DFT results

PBEsol gives LaYAl2O6 (Imm2) an electron effective mass m* of 0.79 m_e.

revPBE+D3(BJ) gives La2CdTe4 (I-42d) (remark: doubtful: it includes the strain energy of another functional's geometry) a formation energy per atom of -1.18 eV per atom.

PBE gives Ca6PSbCl6 (P4/mmm, #123) an elastic stiffness constant C13 of 12.38 GPa, an elastic stiffness constant C33 of 81.82 GPa, an elastic stiffness constant C44 of 17.81 GPa, a ν (Hill average) of 0.230, a longitudinal sound speed in the polycrystalline material of 5.155 km/s and a speed of sound (shear waves, polycrystal) of 3.054 km/s.

EAM (force field) gives hcp Ta (P63/mmc, #194) (remark: doubtful: it relaxed to a cell whose proportions differ from the given one's by over 8%; without LO-TO splitting) a highest Γ-point phonon frequency of 127 cm^-1.

PET-OMAD-S+D3(BJ) (machine-learned potential) gives AuAlTeSe (Pmm2) (at 4 GPa) a cell volume per atom of 20.8 Å³ per atom.

PBEsol predicts that CuAlTe2 (P3m1, #156) ((0001) in-plane biaxial strain of +1%) has a ΔE vs. the undeformed cell of 1.720 meV/atom and a mean in-plane normal stress in the tension-positive convention of 1.051 GPa.

GFN1-xTB (tight binding) gives InGa2Al3P6 (Cm, #8) (uniaxially strained by +0.8% along [001]) a cell volume per atom of 22.5 Å³ per atom.

PET-OMAD-S (machine-learned potential) predicts that D019 Ti3Sn (P63/mmc, #194) has a cell volume per atom of 17.3 Å³ per atom.

PBE gives PtPdAuIn (Pmm2, #25) ((001) in-plane biaxial strain of -0.5%) an a-axis length of 3.018 Å, a b-axis lattice constant of 3.809 Å, a length of lattice vector c of 5.971 Å, a ρ of 14.84 g cm⁻³, an avg. NN distance r_NN of 2.842 Å and a shortest Pd–neighbor distance in the first coordination shell of 2.843 Å.

r2SCAN predicts that Li4Br3Cl (Pm-3m, #221) has a calculated E_g of 6.29 eV.

PBEsol gives Si-XII (+1% biaxial (0001) strain at constant perpendicular cell length) a ΔE vs. the undeformed cell of 2.390 meV/atom and a mean in-plane normal stress in the tension-positive convention of 2.201 GPa.

PBEsol predicts that WAl2 (Cmmm, #65) has a cell volume per atom of 15.0 Å³ per atom.